Calculated properties

Formula & Symmetry & System & Functional & Work function φ [eV] \\
\hline
Mg$_{2}$PtAl(0001) & P6$_{3}$/mmc, No. 194 & - & r2SCAN & 3.06 \\
Fe$_{2}$Co$_{3}$Al(1 0 0) & Cmmm, No. 65 & - & r2SCAN & 4.89 \\
CaLaAuSi3 & Fmmm & (011) surface & r2SCAN & 3.04 \\
Gd$_{2}$CoGa$_{4}$Ge$_{2}$(1 1 4) & I4/mmm, No. 139 & - & r2SCAN & 4.17 \\
Sc2N & P-3m1 & (01-12) surface & r2SCAN & 3.00 \\
LaPdGe(10-12) & P6$_{3}$/mmc, No. 194 & - & r2SCAN & 2.81 \\
NiAs-type chromium antimonide(10-12) & - & - & r2SCAN & 4.45 \\
Y$_{4}$As$_{3}$(0001) & R-3m, No. 166 & - & r2SCAN+D4 & 3.30 \\
Nb10Ge7 & P-31m & (11-20) surface & r2SCAN & 4.56 \\
TiAlGe(1 5 1) & Cmcm, No. 63 & - & r2SCAN & 3.99 \\
Eu$_{2}$VO$_{4}$(1 1 0) & I4/mmm, No. 139 & - & r2SCAN & 3.24 \\
SrLa$_{8}$Ir$_{5}$(2 0 -1) & C2/m, No. 12 & - & r2SCAN & 2.64 \\
CaAu$_{3}$Sn$_{2}$(0 0 1) & C2/m, No. 12 & - & r2SCAN & 4.39 \\
Pt$_{3}$CuAl(1 5 1) & Cmcm, No. 63 & - & r2SCAN & 5.21 \\
Fe$_{8}$Co$_{2}$Ga(6 0 1) & C2/m, No. 12 & - & r2SCAN & 4.81 \\
Pd3Ag2S & P4132 & (100) surface & r2SCAN & 4.83 \\
Sc2HfN2 & R-3m & (01-18) surface & r2SCAN & 2.63 \\
CuSb & P63/mmc & (10-10) surface & r2SCAN & 4.47 \\
Ti$_{5}$O$_{2}$(5 1 0) & C2/c, No. 15 & - & r2SCAN & 3.90 \\
Ti$_{8}$FeCu$_{3}$(1 1 0) & P4/mmm, No. 123 & NM calculation & r2SCAN & 4.03 \\
La$_{2}$Pd$_{3}$Al$_{2}$(1 1 2) & Cmcm, No. 63 & - & r2SCAN & 3.44 \\
rock-salt ScS & Fm-3m & (100) surface & r2SCAN & 2.73 \\
TiWAl$_{6}$(1 1 1) & P4/mmm, No. 123 & - & r2SCAN & 4.26 \\
Ti2Co7 & Fmmm & (131) surface & r2SCAN & 4.27 \\